C$_{12}$H$_{26}$Cl$_2$N$_2$O$_4$Pd [P$\bar{1}$] was studied in r²SCAN+rVV10, where its mean Bader charge (N) equals -1.02 e, its mean Bader charge (H) equals 0.07 e, its mean Bader charge (Pd) equals 0.74 e, its mean Bader charge (C) equals 0.43 e, its mean Bader charge (O) equals -1.13 e and its mean Bader charge (Cl) equals -0.60 e.